* pair of neutral N and Sr atoms in vacuum, lowest electronic state found, relative to the separate atoms: scalar-relativistic CCSD(T) (remark: not checked against measurements) interaction potential at an internuclear distance of 0.15 Å 8888.6 eV, interaction potential at an internuclear distance of 0.2 Å 5171.5 eV, interaction potential at an internuclear distance of 0.25 Å 3353.4 eV, interaction potential at an internuclear distance of 0.3 Å 2235.5 eV, interaction potential at an internuclear distance of 0.35 Å 1529.5 eV, interaction potential at an internuclear distance of 0.4 Å 1077.8 eV
* pair of neutral Ne and Sc atoms in vacuum, lowest electronic state found, relative to the separate atoms: scalar-relativistic CCSD(T) (remark: not checked against measurements) interaction potential at an internuclear distance of 0.125 Å 10500.7 eV, interaction potential at an internuclear distance of 0.15 Å 7674.7 eV, interaction potential at an internuclear distance of 0.2 Å 4434.5 eV, interaction potential at an internuclear distance of 0.25 Å 2771.3 eV, interaction potential at an internuclear distance of 0.3 Å 1853.9 eV, interaction potential at an internuclear distance of 0.35 Å 1314.4 eV
* pair of neutral Al and Sn atoms in vacuum, lowest electronic state found, relative to the separate atoms: scalar-relativistic MP2 (remark: not checked against measurements) interaction potential at an internuclear distance of 1.2 Å 46.02 eV, interaction potential at an internuclear distance of 1.3 Å 31.02 eV, interaction potential at an internuclear distance of 1.4 Å 21.07 eV, interaction potential at an internuclear distance of 1.5 Å 14.28 eV, interaction potential at an internuclear distance of 1.6 Å 9.541 eV, interaction potential at an internuclear distance of 1.8 Å 3.301 eV
* pair of neutral Be and Te atoms in vacuum, lowest electronic state found, relative to the separate atoms: scalar-relativistic Hartree-Fock (remark: not checked against measurements) interaction potential at an internuclear distance of 0.9 Å 69.98 eV, interaction potential at an internuclear distance of 1 Å 47.03 eV, interaction potential at an internuclear distance of 1.1 Å 32.19 eV, interaction potential at an internuclear distance of 1.2 Å 21.98 eV, interaction potential at an internuclear distance of 1.3 Å 14.65 eV, interaction potential at an internuclear distance of 1.4 Å 9.343 eV
* pair of neutral Rh and Pd atoms in vacuum, lowest electronic state found, relative to the separate atoms: scalar-relativistic LDA (remark: not checked against measurements) interaction potential at an internuclear distance of 1.4 Å 28.02 eV, interaction potential at an internuclear distance of 1.5 Å 16.04 eV, interaction potential at an internuclear distance of 1.6 Å 8.402 eV, interaction potential at an internuclear distance of 1.8 Å 0.448 eV, interaction potential at an internuclear distance of 2 Å -2.381 eV, interaction potential at an internuclear distance of 2.2 Å -3.027 eV
* pair of neutral Ti and Mo atoms in vacuum, lowest electronic state found, relative to the separate atoms: scalar-relativistic CCSD(T) (remark: not checked against measurements) interaction potential at an internuclear distance of 0.8 Å 300.3 eV, interaction potential at an internuclear distance of 0.9 Å 173.8 eV, interaction potential at an internuclear distance of 1 Å 102.4 eV, interaction potential at an internuclear distance of 1.1 Å 60.41 eV, interaction potential at an internuclear distance of 1.2 Å 34.80 eV, interaction potential at an internuclear distance of 1.3 Å 18.90 eV
* free pair of neutral silver atoms, lowest electronic state found, relative to the separate atoms: scalar-relativistic ωB97M-V (remark: not checked against measurements) interaction potential at an internuclear distance of 0.8 Å 602.6 eV, interaction potential at an internuclear distance of 0.9 Å 374.2 eV, interaction potential at an internuclear distance of 1 Å 242.1 eV, interaction potential at an internuclear distance of 1.1 Å 158.4 eV, interaction potential at an internuclear distance of 1.2 Å 104.0 eV, interaction potential at an internuclear distance of 1.3 Å 68.47 eV
* pair of neutral C and Ar atoms in vacuum, lowest electronic state found, relative to the separate atoms: scalar-relativistic Hartree-Fock (remark: not checked against measurements) interaction potential at an internuclear distance of 0.35 Å 771.7 eV, interaction potential at an internuclear distance of 0.4 Å 555.1 eV, interaction potential at an internuclear distance of 0.45 Å 414.0 eV, interaction potential at an internuclear distance of 0.5 Å 319.2 eV, interaction potential at an internuclear distance of 0.6 Å 201.7 eV, interaction potential at an internuclear distance of 0.7 Å 126.2 eV